Computed values

* BeInAlTe4 [I-4, #82]: r²SCAN cell volume per atom 31.1 A^3/atom
* EuIn2 [P63/mmc, #194]: PBE net magnetic moment μ 2.34 μB/atom
* NiCr2O6 [P42/mnm, #136]: r2SCAN+U crystallographic density D_x 5.10 g/cc, decomposition energy ΔE_d (compound minus competing phases) 145 meV per atom, density of states at the Fermi level 0.32 per eV per atom
* Al2VO4(PO4) [P3121]: r2SCAN+U cell volume per atom 14.1 A^3/atom